Calculated properties

crystal & system & functional & remark & defect formation energy in charge state -3 [eV] \\
\hline
As-vacancy defect near the interface of pseudomorphically strained In0.5Al0.5As on In0.5Ga0.5As(001) & 2.2 Å into the In0.5Al0.5As from interface 1, at a site bonded to 2 Al + 2 In, Fermi level at the VBM of In0.5Ga0.5As, against grey As & HSE06 & one site in one model; the defect moves or rebonds away from this site; not converged with the cell's size; not checked against measurements & 6.45 \\